As₄Na₄Sr₂Ti (Cc, no. 9) was studied in HSE06, where its calculated band-gap energy equals 1.76 eV.